Simulation summary

crystal & space group & system & theory & theoretical bandgap energy [eV] & experiment \\
\hline
CdHgBr$_{4}$ & P$\bar{4}$m2 & (001) in-plane biaxial strain of +1% & PBE+D3(BJ) & 1.7 & - \\
Al$_{2}$NP & P3m1 & (11$\bar{2}$0) plane strained biaxially by +2%, remaining dimensions unchanged & r2SCAN & 0.0 & - \\
In$_{2}$ClI & Amm2 & - & vdW-DF-cx & 1.1 & - \\
RuSi$_{2}$ & Fm$\bar{3}$m & with the lattice vectors of CoSi$_{2}$ & LDA & 0.0 & - \\
Hf$_{2}$Zr$_{2}$C$_{3}$N & R$\bar{3}$m & (0001) in-plane biaxial strain of -2.4% & PBEsol & 0.0 & - \\
molybdenum disulfide & - & two-dimensional structure, uniaxially strained by +1% along a shortest lattice vector, transverse dimensions unchanged & PBE0@PBE & 2.8 & - \\
orthorhombic silicon diselenide & - & (100) in-plane biaxial strain of +1% & LDA & 1.6 & unstrained SiSe2 (phase not stated): band gap 2.4 eV \\
y-yttrium disilicate & - & uniaxial strain ∥ [100]: -1% & HSE06@PBE & 7.1 & - \\
Mg3SSe2 & P3m1 & - & GW (G0W0 from PBE) & 4.0 & - \\
SrAg$_{2}$Ga & R$\bar{3}$m & - & PBEsol & 0.0 & - \\
Ba$_{2}$SnGeF$_{8}$ & P4mm & - & r²SCAN+rVV10 & 3.9 & - \\
TaW$_{2}$MoN$_{4}$ & P3m1 & (0001) in-plane biaxial strain of -1.2% & PBEsol & 0.0 & - \\
CoAlO$_{3}$ & R$\bar{3}$ & under 3 GPa & PBEsol & 1.2 & - \\
RbGaF$_{4}$ & I$\bar{4}$m2 & - & HSE06@PBE & 8.0 & - \\
lithium bismuthate & R$\bar{3}$c & - & WC & 0.7 & LiBiO3 (Pccn): optical gap 1.7 eV (diffuse reflectance) \\
chalcopyrite CuAlS2 & I-42d & +2% uniaxial strain along [100], other dimensions held & PBEsol & 1.5 & unstrained CuAlS2 (chalcopyrite, I-42d): band gap 3.49 eV \\